First-principles data

amorphous In-Ga-O with In:Ga = 2:1, In atom (bonded to 6 O; 3.67 Å from the defect) at interstitial H (charge -1; as H on metal; nearest metals Ga at 1.5 Å, In at 2.5 Å, Ga at 2.6 Å, Ga at 3.1 Å and In at 3.4 Å) | DFT (r2SCAN) (remark: not checked against measurements; a learned potential made the glass; usually not the lowest form at this charge; includes a lasting rearrangement of the glass; without the cell's charged background, about 0.2 eV higher per unit of positive charge; with the core hole its sign may differ) | initial-state chemical shift of the In 1s binding energy from its mean in the defect-free film 0.17 eV | change in the atom's initial-state In 1s binding energy on introducing the defect 0.11 eV
amorphous indium gallium zinc oxide with an atomic ratio of In:Ga:Zn = 3:2:1, In atom (bonded to 5 O and 1 H; to 5 O without the defect; 1.85 Å from the defect) at interstitial H (charge -1; as H on metal; nearest metals Zn at 1.8 Å, In at 1.8 Å, In at 2.7 Å, Zn at 3.3 Å and Zn at 3.3 Å) | DFT (r2SCAN) (remark: not checked against measurements; a learned potential made the glass; usually not the lowest form at this charge; without the cell's charged background, about 0.2 eV higher per unit of positive charge; with the core hole its sign may differ) | initial-state chemical shift of the In 1s binding energy from its mean in the defect-free film 0.12 eV | change in the atom's initial-state In 1s binding energy on introducing the defect -0.20 eV
amorphous In-Zn oxide (In:Zn = 2:1), In atom (bonded to 6 O; to 5 O without the defect; 3.70 Å from the defect) at an O vacancy holding one H (charge +1; as H on metal; the missing O was bonded to 4 In and 1 Zn; nearest metals Zn at 2.1 Å, In at 2.3 Å, In at 2.3 Å, In at 2.5 Å and In at 2.7 Å) | DFT (r2SCAN) (remark: not checked against measurements; a learned potential made the glass; without the cell's charged background, about 0.2 eV higher per unit of positive charge; with the core hole its sign may differ) | initial-state chemical shift of the In 1s binding energy from its mean in the defect-free film 0.04 eV | change in the atom's initial-state In 1s binding energy on introducing the defect -0.05 eV
amorphous indium gallium zinc oxide with an atomic ratio of In:Ga:Zn = 4:1:1, In atom (bonded to 6 O; to 5 O without the defect; 2.69 Å from the defect) at interstitial H (charge -1; as a hydroxyl; nearest metals Zn at 2.5 Å, In at 2.5 Å, In at 2.7 Å, In at 2.8 Å and In at 3.0 Å) | DFT (r2SCAN) (remark: not checked against measurements; a learned potential made the glass; metals trap two of the electrons, and in HSE06 such forms are almost never as stable as charge +1; includes a lasting rearrangement of the glass; without the cell's charged background, about 0.2 eV higher per unit of positive charge; with the core hole its sign may differ) | initial-state chemical shift of the In 1s binding energy from its mean in the defect-free film -0.17 eV | change in the atom's initial-state In 1s binding energy on introducing the defect -0.22 eV
amorphous InGaZnO<sub>4</sub> cooled from the melt at 3 K/ps, In atom (bonded to 5 O; 3.72 Å from the defect) at an O vacancy (charge 0; the missing O was bonded to 1 In, 1 Ga and 1 Zn; nearest metals Zn at 1.5 Å, In at 1.6 Å, Ga at 2.6 Å, Ga at 3.3 Å and In at 3.7 Å) | DFT (r2SCAN) (remark: not checked against measurements; a learned potential made the glass; with the core hole its sign may differ) | initial-state chemical shift of the In 1s binding energy from its mean in the defect-free film -0.57 eV | change in the atom's initial-state In 1s binding energy on introducing the defect -0.05 eV
amorphous indium gallium zinc oxide with an atomic ratio of In:Ga:Zn = 10:1:1, In atom (bonded to 6 O; 3.36 Å from the defect) at an O vacancy holding one H (charge -1; as H on metal; the missing O was bonded to 4 In; nearest metals In at 2.0 Å, In at 2.0 Å, In at 2.5 Å, In at 2.5 Å and Zn at 3.4 Å) | DFT (r2SCAN) (remark: not checked against measurements; a learned potential made the glass; it may ionize in a larger cell; metals trap two of the electrons, and in HSE06 such forms are almost never as stable as charge +1; without the cell's charged background, about 0.2 eV higher per unit of positive charge; with the core hole its sign may differ) | initial-state chemical shift of the In 1s binding energy from its mean in the defect-free film 0.38 eV | change in the atom's initial-state In 1s binding energy on introducing the defect 0.00 eV
In<sub>2</sub>O<sub>3</sub> with an amorphous structure, In atom (neighbours O at 2.14, 2.17, 2.18, 2.25 and 2.28 Å; H at 1.85 Å; nearest metal In at 3.21 Å; 1.85 Å from the defect) at interstitial H (charge -1; as H on metal; nearest metals In at 1.9 Å, In at 2.8 Å, In at 2.8 Å, In at 3.1 Å and In at 3.5 Å) | DFT (r2SCAN) (remark: not checked against measurements; a learned potential made the glass; usually not the lowest form at this charge; without the cell's charged background, about 0.2 eV higher per unit of positive charge; with the core hole its sign may differ) | initial-state chemical shift of the In 1s binding energy from its mean in the defect-free film -0.18 eV | change in the atom's initial-state In 1s binding energy on introducing the defect -0.42 eV
amorphous In-Zn-O with In:Zn = 1:2, In atom (bonded to 5 O; to 6 O without the defect; 2.79 Å from the defect) at an O vacancy holding one H (charge -1; as H on metal; the missing O was bonded to 3 In and 2 Zn; nearest metals In at 1.8 Å, Zn at 2.1 Å, In at 2.3 Å, In at 2.8 Å and Zn at 2.9 Å) | DFT (r2SCAN) (remark: not checked against measurements; a learned potential made the glass; it may ionize in a larger cell; metals trap two of the electrons, and in HSE06 such forms are almost never as stable as charge +1; without the cell's charged background, about 0.2 eV higher per unit of positive charge; with the core hole its sign may differ) | initial-state chemical shift of the In 1s binding energy from its mean in the defect-free film 0.31 eV | change in the atom's initial-state In 1s binding energy on introducing the defect 0.15 eV
amorphous indium gallium zinc oxide with an atomic ratio of In:Ga:Zn = 2:1:2, In atom (neighbours O at 2.11, 2.13, 2.18, 2.20 and 2.24 Å; H at 1.90 Å; nearest metal Zn at 2.84 Å; 1.9 Å from the defect) at two interstitial H from a split H2 (charge 0; as one H on metal and a hydroxyl; the metals nearest to either H are In at 1.9 Å, Zn at 2.4 Å, Zn at 2.4 Å, Zn at 2.5 Å and Zn at 2.5 Å) | DFT (r2SCAN) (remark: not checked against measurements; a learned potential made the glass; with the core hole its sign may differ) | initial-state chemical shift of the In 1s binding energy from its mean in the defect-free film -0.38 eV | change in the atom's initial-state In 1s binding energy on introducing the defect -0.38 eV
amorphous In-Zn-O with In:Zn = 5:1, In atom (bonded to 5 O and 1 H; to 5 O without the defect; 1.94 Å from the defect) at interstitial H (charge -1; as H on metal; nearest metals In at 1.9 Å, In at 1.9 Å, In at 2.3 Å, In at 3.0 Å and Zn at 3.6 Å) | DFT (r2SCAN) (remark: not checked against measurements; a learned potential made the glass; usually not the lowest form at this charge; without the cell's charged background, about 0.2 eV higher per unit of positive charge; with the core hole its sign may differ) | initial-state chemical shift of the In 1s binding energy from its mean in the defect-free film 0.11 eV | change in the atom's initial-state In 1s binding energy on introducing the defect -0.26 eV
amorphous In-Ga-Zn oxide (In:Ga:Zn = 4:2:3), In atom (neighbours O at 2.09, 2.11, 2.13 and 2.14 Å; nearest metal Zn at 3.11 Å; 2.34 Å from the defect) at an O vacancy (charge +2; the missing O was bonded to 1 In, 1 Ga and 1 Zn; nearest metals In at 2.3 Å, Zn at 2.7 Å, Zn at 2.7 Å, Ga at 3.2 Å and Ga at 3.4 Å) | DFT (r2SCAN) (remark: not checked against measurements; a learned potential made the glass; includes a lasting rearrangement of the glass; without the cell's charged background, about 0.2 eV higher per unit of positive charge; with the core hole its sign may differ) | initial-state chemical shift of the In 1s binding energy from its mean in the defect-free film 0.81 eV | change in the atom's initial-state In 1s binding energy on introducing the defect 0.43 eV
amorphous indium gallium zinc oxide with an atomic ratio of In:Ga:Zn = 1:3:6, In atom (bonded to 6 O; 2.80 Å from the defect) at interstitial H (charge +1; as a hydroxyl; nearest metals Zn at 2.4 Å, Zn at 2.4 Å, Zn at 2.5 Å, In at 2.8 Å and Ga at 2.8 Å) | DFT (r2SCAN) (remark: not checked against measurements; a learned potential made the glass; includes a lasting rearrangement of the glass; without the cell's charged background, about 0.2 eV higher per unit of positive charge; with the core hole its sign may differ) | initial-state chemical shift of the In 1s binding energy from its mean in the defect-free film 0.18 eV | change in the atom's initial-state In 1s binding energy on introducing the defect 0.26 eV
amorphous In-Ga-O with In:Ga = 3:1, In atom (bonded to 6 O; 3.74 Å from the defect) at interstitial H (charge -1; as H on metal; nearest metals In at 1.7 Å, In at 2.1 Å, In at 2.9 Å, Ga at 3.0 Å and In at 3.6 Å) | DFT (r2SCAN) (remark: not checked against measurements; a learned potential made the glass; usually not the lowest form at this charge; includes a lasting rearrangement of the glass; without the cell's charged background, about 0.2 eV higher per unit of positive charge; with the core hole its sign may differ) | initial-state chemical shift of the In 1s binding energy from its mean in the defect-free film -0.45 eV | change in the atom's initial-state In 1s binding energy on introducing the defect -0.16 eV
amorphous indium gallium zinc oxide with an atomic ratio of In:Ga:Zn = 2:1:3, In atom (bonded to 5 O; 2.96 Å from the defect) at an O vacancy with one H 3.7 Å away (charge +1; as H on metal; the missing O was bonded to 3 In and 2 Zn; the metals nearest to the vacant site are Zn at 2.2 Å, In at 2.2 Å, In at 2.3 Å, In at 2.5 Å and Zn at 2.5 Å) | DFT (r2SCAN) (remark: not checked against measurements; a learned potential made the glass; without the cell's charged background, about 0.2 eV higher per unit of positive charge; with the core hole its sign may differ) | initial-state chemical shift of the In 1s binding energy from its mean in the defect-free film 0.17 eV | change in the atom's initial-state In 1s binding energy on introducing the defect -0.05 eV
amorphous indium gallium zinc oxide with an atomic ratio of In:Ga:Zn = 3:1:1, In atom (bonded to 5 O; to 4 O without the defect; 2.99 Å from the defect) at interstitial H (charge -1; as a hydroxyl; nearest metals Ga at 2.4 Å, Ga at 2.4 Å, In at 3.0 Å, In at 3.0 Å and Zn at 3.3 Å) | DFT (r2SCAN) (remark: not checked against measurements; a learned potential made the glass; metals trap two of the electrons, and in HSE06 such forms are almost never as stable as charge +1; includes a lasting rearrangement of the glass; without the cell's charged background, about 0.2 eV higher per unit of positive charge; with the core hole its sign may differ) | initial-state chemical shift of the In 1s binding energy from its mean in the defect-free film 0.08 eV | change in the atom's initial-state In 1s binding energy on introducing the defect 0.15 eV
amorphous In-Ga oxide (In:Ga = 1:5), In atom (bonded to 5 O; 3.07 Å from the defect) at interstitial H (charge -1; as a hydroxyl; nearest metals Ga at 2.5 Å, In at 2.7 Å, Ga at 2.7 Å, Ga at 2.9 Å and Ga at 2.9 Å) | DFT (r2SCAN) (remark: not checked against measurements; a learned potential made the glass; metals trap two of the electrons, and in HSE06 such forms are almost never as stable as charge +1; without the cell's charged background, about 0.2 eV higher per unit of positive charge; with the core hole its sign may differ) | initial-state chemical shift of the In 1s binding energy from its mean in the defect-free film -0.08 eV | change in the atom's initial-state In 1s binding energy on introducing the defect -0.17 eV
amorphous indium gallium zinc oxide with an atomic ratio of In:Ga:Zn = 2:3:1, In atom (bonded to 6 O; 3.87 Å from the defect) at an O vacancy with one H 2.9 Å away (charge -1; as H on metal; the missing O was bonded to 1 In and 2 Ga; the metals nearest to the vacant site are Ga at 1.4 Å, Ga at 1.6 Å, In at 2.2 Å, Ga at 2.8 Å and Ga at 3.5 Å) | DFT (r2SCAN) (remark: not checked against measurements; a learned potential made the glass; metals trap two of the electrons, and in HSE06 such forms are almost never as stable as charge +1; without the cell's charged background, about 0.2 eV higher per unit of positive charge; with the core hole its sign may differ) | initial-state chemical shift of the In 1s binding energy from its mean in the defect-free film -0.01 eV | change in the atom's initial-state In 1s binding energy on introducing the defect 0.03 eV
amorphous indium gallium zinc oxide with an atomic ratio of In:Ga:Zn = 1:2:1, In atom (bonded to 6 O; 2.61 Å from the defect) at interstitial H (charge +1; as a hydroxyl; nearest metals Ga at 2.3 Å, In at 2.6 Å, Ga at 2.8 Å, Ga at 2.8 Å and Ga at 2.9 Å) | DFT (r2SCAN) (remark: not checked against measurements; a learned potential made the glass; without the cell's charged background, about 0.2 eV higher per unit of positive charge; with the core hole its sign may differ) | initial-state chemical shift of the In 1s binding energy from its mean in the defect-free film 0.03 eV | change in the atom's initial-state In 1s binding energy on introducing the defect 0.34 eV